Calculated properties

ordered Sn0.25Ge0.125Si0.625 [P1] / PBE / mixing enthalpy with respect to Cm Sn3Si5 and Cm Ge3Si5 22.80 meV atom⁻¹